Compound; Symmetry; Case; Functional; Result
CsRbInGaO4; I-4; -; DD-r²SCANH+SOC; calculated smallest direct gap 5.459 eV
Ba2Er2O5; C2/m; +0.75% biaxial strain in the (010) plane; rigid-ion Morse (force field); "energy relative to the unstrained structure 0.885 meV/atom; mean in-plane stress σ_∥ (positive = tensile) 1.095 GPa"
CsSeTeY; R3m, No. 160; constrained to the CsAcSeTe lattice; GGA-PBEsol; static dielectric constant 20.0
Au2Pd2SbSn; R3m, No. 160; -; SG4; average DOS within approximately ±0.2 eV of the Fermi level 0.396 states/eV per atom